DFT results

Pt4CaSi2 (#62) by r2SCAN meta-GGA => shear modulus 53 GPa, Young's modulus 142 GPa
SnInCuS4 thiospinel (#74) by r2SCAN meta-GGA => shear modulus 35 GPa, Young's modulus 93 GPa
Lu5Te7 (#12) by r2SCAN meta-GGA => shear modulus 28 GPa, Young's modulus 72 GPa
Sr2Zn2In (C2/c) by r2SCAN meta-GGA => shear modulus 23 GPa, Young's modulus 57 GPa
Zr2PCl2 (P-3m1) by r²SCAN+D4 => shear modulus 21 GPa, Young's modulus 52 GPa
Nb2Se3 (P21/m) by r²SCAN+rVV10 => shear modulus 48 GPa, Young's modulus 120 GPa
NiAsO3 (P1) by r²SCAN+U => shear modulus 49 GPa, Young's modulus 126 GPa
Y3CrC3 (Cmcm) by r²SCAN+rVV10 => shear modulus 71 GPa, Young's modulus 179 GPa
V2InC (P63/mmc) by r2SCAN meta-GGA => shear modulus 112 GPa, Young's modulus 274 GPa
CaZr2Ir2 (I4/mmm) by r2SCAN meta-GGA => shear modulus 33 GPa, Young's modulus 91 GPa
Nb4Ta4Ti (#139) by r²SCAN+rVV10 => shear modulus 46 GPa, Young's modulus 126 GPa
Ag32CrSc31 (#229) by GGA-PBEsol => shear modulus 32 GPa, Young's modulus 85 GPa
Ga9Ni2Sc3 (#71) by r2SCAN meta-GGA => shear modulus 60 GPa, Young's modulus 149 GPa
Gd-211 (CuGd2BaO5) by r2SCAN meta-GGA => shear modulus 65 GPa, Young's modulus 167 GPa
Heusler SnMnRu2 by r2SCAN meta-GGA => shear modulus 109 GPa, Young's modulus 277 GPa
Zr3AlN2 (#194) by r²SCAN+rVV10 => shear modulus 113 GPa, Young's modulus 277 GPa
BiCdMn (#129) by r2SCAN meta-GGA => shear modulus 18 GPa, Young's modulus 48 GPa
Cd2SrAs2 (#164) by r²SCAN+rVV10 => shear modulus 33 GPa, Young's modulus 82 GPa
Ti2In2O7 (#12) by r2SCAN meta-GGA => shear modulus 46 GPa, Young's modulus 124 GPa
L12 ZrPt3 (Pm-3m) by r2SCAN meta-GGA => shear modulus 111 GPa, Young's modulus 288 GPa
AlRh7 (#225) by r2SCAN meta-GGA => shear modulus 141 GPa, Young's modulus 359 GPa
CaFeP2O7 (P-1) by r²SCAN+U => shear modulus 38 GPa, Young's modulus 98 GPa
η-Hf3N2 (#166) by r²SCAN+rVV10 => shear modulus 154 GPa, Young's modulus 377 GPa
Al7MgLa8O24 (#221) by r2SCAN meta-GGA => shear modulus 111 GPa, Young's modulus 282 GPa